Compound & Symmetry & Case & Theory & Remark & Result \\
\hline
intermetallic MgLa2 & Cmcm, no. 63 & (100)-oriented surface, 7.6 Å thick & r²SCAN+D4 & - & density of states within about 0.2 eV of the Fermi level 1.104 states/eV per atom \\
Se2S & P2_1, no. 4 & point defect Sb(Se) (site 2 of 2), substitution level 1/24 & PBEsol+D3(BJ) & doubtful: it includes the strain energy of another functional's geometry & substitution energy 0.51 eV \\
intermetallic Zr5In3 & Cmmm, no. 65 & - & HSE06 & - & bulk modulus 97 GPa \\
calcium titanium nitride CaTi2N3 & Immm, no. 71 & (010)-oriented surface, 8.3 Å thick & mBEEF & doubtful: it includes the strain energy of another functional's geometry & surface energy 1.17 J/m² \\